formula & space group & method & bulk modulus [GPa] \\
\hline
ScNi$_{3}$H & Pm$\bar{3}$m & r²SCAN & 172 \\